Simulation summary

[DFT-LDA] In2SbBi in I-42d, no. 122, (110)-oriented surface, thickness t = 4.7 Å: surface energy = 0.43 J/m2
[MS1] CsCdBiBr6 in P312, (11-20) surface, 14.5 Å film (remark: doubtful: it includes the strain energy of another functional's geometry): surface energy = 0.10 J/m2
[SG4] Tl2Te3 in C2/c, (010) surface, 9.7 Å film (remark: doubtful: it includes the strain energy of another functional's geometry): surface energy = 0.23 J/m2
[HSE03] Ni2CuAl5 in R3m, no. 160, (11-20)-oriented surface, thickness t = 5.6 Å (remark: doubtful: it includes the strain energy of another functional's geometry): surface energy = 1.32 J/m2
[r2SCAN+D3(BJ)-ATM] Rh2AgGa2 in P4/mbm, no. 127, (100)-oriented surface, thickness t = 14.2 Å: surface energy = 2.02 J/m2
[BLYP] MgCd2SSe2 in Immm, no. 71, (100)-oriented surface, thickness t = 7.8 Å (remark: doubtful: it includes the strain energy of another functional's geometry): surface energy = 0.34 J/m2
[r2SCAN+SOC] MoPt2Cu in P4/mmm, no. 123, (110)-oriented surface, thickness t = 7.8 Å (remark: doubtful: it includes the strain energy of another functional's geometry): surface energy = 2.45 J/m2
[r2SCAN+rVV10] Mo3N2 in R-3m, (10-11) surface, 9.8 Å film: surface energy = 3.01 J/m2
[r2SCAN+rVV10] CaGa2SiN4 in I-42m, no. 121, (100)-oriented surface, thickness t = 12.3 Å: surface energy = 2.55 J/m2
[BEEF-vdW] ordered Mg0.25Zn0.75Se0.25Te0.75 in Cm, no. 8, (010)-oriented surface, thickness t = 4.3 Å (remark: doubtful: it includes the strain energy of another functional's geometry): surface energy = 0.23 J/m2
[HSE06 hybrid DFT] MoPd2 in Cmcm, no. 63, (110)-oriented surface, thickness t = 8.3 Å (remark: doubtful: it includes the strain energy of another functional's geometry): surface energy = 2.85 J/m2
[HSE06 hybrid DFT] Y3RhIn2Al3 in P-62m, no. 189, (10-10)-oriented surface, thickness t = 6.2 Å (remark: doubtful: it includes the strain energy of another functional's geometry): surface energy = 1.25 J/m2
[HISS+SOC] AuNiSb in F-43m, no. 216, (110)-oriented surface, thickness t = 8.5 Å (remark: doubtful: it includes the strain energy of another functional's geometry): surface energy = 0.97 J/m2
[HSE06 hybrid DFT] LiSbS in P21/m, (010) surface, 15.2 Å film (remark: doubtful: the cells may differ in a second way, such as a distortion that only some of them made, so their differences needn't come from the stated change): surface energy = 0.47 J/m2
[GGA-PBEsol] Co2Pt2Cu3 in C2/m, no. 12, (100)-oriented surface, thickness t = 10.2 Å: surface energy = 2.38 J/m2
[PET-OMat-S (machine-learned potential)] Hf2VZn in P4/mmm, no. 123, (110)-oriented surface, thickness t = 6.9 Å: surface energy = 1.70 J/m2
[PET-OMat-S (machine-learned potential)] TiTa2NbC4 in I-4m2, no. 119, (100)-oriented surface, thickness t = 6.6 Å: surface energy = 1.32 J/m2
[r2SCAN meta-GGA] InGa2As2Sb in I-4m2, no. 119, (100)-oriented surface, thickness t = 10.5 Å: surface energy = 0.59 J/m2
[DFT-LDA] ordered Ga0.6Al0.4As in I-4m2, no. 119, (100)-oriented surface, thickness t = 6.0 Å (remark: doubtful: it includes the strain energy of another functional's geometry): surface energy = 0.91 J/m2
[HSE06 hybrid DFT] ordered TiNiGe0.5Si0.5 in Pmc21, no. 26, (010)-oriented surface, thickness t = 14.0 Å (remark: doubtful: it includes the strain energy of another functional's geometry): surface energy = 2.59 J/m2
[SOGGA] perovskite manganese titanate, (100)-oriented surface, thickness t = 10.6 Å (remark: not the ground state; doubtful: it includes the strain energy of another functional's geometry): surface energy = 1.02 J/m2
[MACE-MPA-0 (machine-learned potential)] Cr2Mn in P-3m1, no. 164, (10-11)-oriented surface, thickness t = 9.9 Å: surface energy = 3.29 J/m2
[vdW-DF] VRh in P4/mmm, no. 123, (110)-oriented surface, thickness t = 21.0 Å (remark: doubtful: it includes the strain energy of another functional's geometry): surface energy = 2.41 J/m2
[DFT-LDA] AuCu2Zn in I4/mmm, no. 139, (100)-oriented surface, thickness t = 3.8 Å (remark: doubtful: it includes the strain energy of another functional's geometry): surface energy = 1.84 J/m2